Simulation summary

Q: What does DFT-r2SCAN give for W3Ta4Ti [R3m]?
A: The volume is 16.9 Å³ per atom.

Q: What does DFT-r2SCAN give for CsCl-type CdDy?
A: The volume is 25.8 Å³ per atom.